DFT results

[r²SCAN with independent particles and HSE06's gap, at 775 nm] SrLaZrTaO₄N₂ (P2₁, No. 4), gap: HSE06, wavelength: 775, thickness: 500: index of refraction at λ = 775 nm (if hν is below the direct bandgap) = 2.40, refractive-index anisotropy Δn at 775 nm (when below the direct energy gap) = 0.060